crystal, system, functional, remark, "Cr 2p3/2 core ionization energy (relative to the vacuum level of the surface with no adsorbate, calibrated using one experimental peak) [eV]"
α-cristobalite SiO₂ (101) with silanol number α_OH = 4.9 nm⁻² (single silanols), "Cr atom (in CrHO3; bonded to 3 O, and to O of the surface) of the adsorbed product of the step O-CrO2Cl* + H2O → O-CrO2(OH)* + HCl (earlier: CrO2Cl2 binds at O-H and loses Cl as HCl), areal coverage of 0.61 per square nanometer", HSE06 ΔSCF on r²SCAN+rVV10 geometries, "its lab check passed, but had no case like this; its calibration, in a metal, may not carry over; the product may have lower forms; less sure, as electrons probably drifted into a level that the hole pulls down; functionals disagree widely; less sure for a transition metal in a compound", 586.74